Computed values

An osmium-on-titanium substitution in antiferrodistortive SrTiO3 (charge 0, spin 1, about C1 symmetry, nucleus: O with 1 Ti at 1.89 Å, 1 Os at 2.00 Å and 2 Sr at 2.69 to 2.70 Å, 2.0 Å from the atom with the most spin) was studied in DD-PBE0 on HSE06 geometries (remark: some of the distortion may be the host's own), where its isotropic part of the ¹⁷O hyperfine tensor equals 0.06 MHz, its ¹⁷O dipolar hyperfine coupling T (A∥ = a_iso + 2T) equals -2.73 MHz, its oxygen-17 quadrupole coupling constant (QCC) equals -3.53 MHz and its site spin magnetisation (Voronoi-cell integration) equals 0.048 electrons. An Al atom (bonded to 2 C and Cl, and to 2 O of the surface) of intact adsorbed AlMe2Cl on hydroxyl-covered monoclinic ZrO2(-111) with a bridging OH density of 4.5 × 10¹⁴ cm⁻² (at a coverage of 0.75/nm²) was studied in r2SCAN on r2SCAN+rVV10 geometries (remark: partly dissociated, with a bond stretched by over 18%; a bond of the surface opens), where its Al Bader charge (ground state) equals 2.37 e, its Bader charge on core-ionised Al, counting the hole's positive charge equals 2.52 e and its Bader electrons gained by the adsorbate upon core-hole creation (overestimates the charge transfer) equals 0.26. Within r2SCAN+rVV10, the band of the Al-N stretch of NH bonded to Al and Hf (one mode per cell) at the reacting site after the step N-H* + Hf(NMe2)4 → N-Hf(NMe2)3* + HNMe2 on AlN(10-10) surface with each top-layer Al capped by one NH2 and each top-layer N by one H (in-plane cell area of 0.9 nm²) (remark: the product may have lower forms) is found to have a d_avg of the bonds involved in the stretching mode of 1.812 Å. An O atom (bonded to 1 H at 0.97 Å and 3 Zr at 2.17 to 2.66 Å; bonded to the added H; 2.0 Å into the amorphous ZrO2 from the interface) at interstitial H (charge +1; 2.4 Å into the amorphous ZrO2 from the interface) in a stack of amorphous ZrO2 on amorphous Al2O3 was studied in HSE06 ΔSCF (remark: atoms' shifts narrowly missed their lab check; one small model of the interface), where its O 1s core-level shift (CLS) referenced to the same atom in the defect-free cell equals 2.02 eV. GaS (space group P6_3/mmc, no. 194) (β-GaS type, [0001] tension, other stress components relaxed) was studied in r2SCAN+rVV10 (remark: the structure may change to another form before the highest stress), where its length of the most stretched Ga–Ga bond at 4.4% tensile strain equals 2.446 Å, its length of the most stretched Ga–Ga bond at 5% tensile strain equals 2.447 Å, its length of the most stretched Ga–Ga bond at 5.6% tensile strain equals 2.447 Å, its length of the most stretched Ga–Ga bond at 6.2% tensile strain equals 2.448 Å, its length of the most stretched Ga–Ga bond at 6.7% tensile strain equals 2.448 Å and its length of the most stretched Ga–Ga bond at 7.5% tensile strain equals 2.448 Å. a Si vacancy near the relaxed Si0.5Ge0.5(001)/SiO2 interface (1.8 Å into the Si0.5Ge0.5 from interface 2, at a site bonded to 1 Ge + 1 O + 2 Si) was studied in HISS (remark: one site in one model; the defect moves or rebonds away from this site; includes a wider rearrangement of the stack; not converged with the cell's size; the same calculation in HSE06 missed its lab check), where its E_t − E_v (+1/0), Si0.5Ge0.5 equals 0.37 eV. A Ga atom (with a share of the trapped electrons; neighbours O at 1.89, 1.90 and 1.97 Å; nearest metal Zn at 2.56 Å; 1.52 Å from the defect) at an O vacancy (charge 0; the missing O was bonded to 1 Ga and 2 Zn; nearest metals Ga at 1.5 Å, Zn at 1.8 Å, Zn at 2.1 Å, Ga at 2.8 Å and Ga at 3.3 Å) in a-GaZnO (Ga:Zn = 1:1) was studied in HSE06 ΔSCF on r2SCAN geometries (remark: not checked against measurements; a learned potential made the glass), where its Ga 2p core-level binding energy shift relative to the Ga average in the defect-free film equals -0.31 eV. Ni solute atom at the Σ9 (221) symmetric tilt grain boundary about the [1-10] axis in body-centred cubic Mo (solute coverage of one atom per 0.89 nm²) was studied in r²SCAN (remark: only its sign was checked against measurements), where its ΔW_sep per solute atom (Rice-Wang), solute at the most stable site of either fracture surface, negative for embrittlement equals 0.55 eV and its Δ(2γ_int), solute at its most stable site on either fracture surface equals 0.10 J/m2. Within harmonic transition-state theory on RPBE//rev-vdW-DF2, Al(CH3)3* → Al(CH3)2* + CH3* over Ru(0001) precovered with acetylacetonate at 2.5 nm⁻² (1.59 nm² cell, acac: acetylacetonate) (remark: the barrier may be too low, as DFT didn't follow the whole path; any barrier to entering the layer is left out; the saddle is mainly another motion than the bond's breaking; may be too fast, as any rise to the separated fragments isn't counted) is found to have a log10 of the reactive uptake coefficient at 300 °C, excluding site blocking by the layer of -8.8. Within r²SCAN, a Ga atom (bonded to 4 O; 3.60 Å from the defect) at an O vacancy with one H 2.1 Å away (charge -1; as H on metal; the missing O was bonded to 3 Ga; the metals nearest to the vacant site are Ga at 1.7 Å, In at 1.7 Å, Ga at 2.7 Å, Ga at 3.3 Å and Ga at 3.4 Å) in a-InGaO (In:Ga = 1:1) (remark: not checked against measurements; a learned potential made the glass; metals trap two of the electrons, and in HSE06 such forms are almost never as stable as charge +1; includes a lasting rearrangement of the glass; without the cell's charged background, about 0.2 eV higher per unit of positive charge; with the core hole its sign may differ) is found to have an initial-state ΔBE(Ga 1s) vs. the Ga mean in the defect-free film of 0.48 eV and a Ga 1s binding energy shift without final-state effects, relative to the same atom in the absence of the defect of 0.34 eV. Within HISS, interstitial O near the interface of SiO2 on Si(111) (0.7 Å into the Si from interface 2, bonded to 2 Si at charge 0, bonded to 2 Si at charge -2, Fermi level at the VBM of Si, against O2 molecules) (remark: one site in one model; its rebonding leaves an atom further out short of a bond; its depth differs with its charge; not checked against measurements) is found to have a formation energy, charge state -1 of 0.27 eV and a formation energy, charge state -2 of 1.98 eV. Within r²SCAN, an H atom (neighbours Zn at 1.69 Å (which has 3 O), Zn at 1.72 Å (2 O); nearest O at 2.60 and 2.63 Å) at an O vacancy holding one H (charge -1; as H on metal; the missing O was bonded to 1 Ga and 3 Zn; nearest metals Zn at 1.5 Å, Ga at 1.7 Å, Zn at 2.0 Å, Zn at 2.3 Å and Ga at 3.5 Å) in amorphous multicomponent oxide with In, Ga and Zn cations in a mole ratio of 1:3:6 (remark: such values missed their lab check, which had only other elements; a learned potential made the glass; metals trap two of the electrons, and in HSE06 such forms are almost never as stable as charge +1) is found to have a C_Q(²H) of 0.053 MHz and a quadrupolar asymmetry of 0.35. A nitrogen monovacancy adjacent to a phosphorus-on-nitrogen substitution in GaN (charge +1, C1 symmetry, local vibrational mode: the 2nd highest of 3, in a phonon gap) was studied in PBEsol at r2SCAN's lattice (remark: its lab check passed, but had no case like this), where its ν_harm equals 461 cm-1. Within HSE06, an interstitial hydrogen atom adjacent to an yttrium-on-hafnium substitution in ordered Hf0.5Zr0.5O2 (space group Pc, no. 7) (polar orthorhombic phase, Hf and Zr in alternate (001) planes, charge -1, spin 1/2, about C1 symmetry, nucleus: Zr with 7 O at 2.03 to 2.30 Å, 3.55 Å from the atom with the most spin) (remark: this charge is never the stable one) is found to have a site spin magnetisation (Voronoi-cell integration) of 0.009 electrons, a site-projected net spin of s character (PAW sphere) of 0.002 electrons and an integrated d spin density inside the atomic PAW sphere of 0.007 electrons. one adsorbed Mg atom on an Re(0001) substrate was studied in RPBE (remark: the same calculation in r2SCAN+rVV10 missed its lab check on metal adatoms), where its adatom binding energy relative to the free atom (negative = bound) equals -1.871 eV. Within r²SCAN, an O atom (bonded to 1 In and 2 Ga; 3.78 Å from the defect) at interstitial H (charge -1; as a hydroxyl; nearest metals Zn at 2.3 Å, Zn at 2.4 Å, Ga at 2.6 Å, In at 2.6 Å and In at 3.0 Å) in amorphous multicomponent oxide with In, Ga and Zn cations in a mole ratio of 1:3:2 (remark: not checked against measurements; a learned potential made the glass; metals trap two of the electrons, and in HSE06 such forms are almost never as stable as charge +1; without the cell's charged background, about 0.2 eV higher per unit of positive charge; with the core hole its sign may differ) is found to have an initial-state ΔBE(O 1s) vs. the O mean in the defect-free film of -0.20 eV and an O 1s binding energy shift without final-state effects, relative to the same atom in the absence of the defect of -0.03 eV.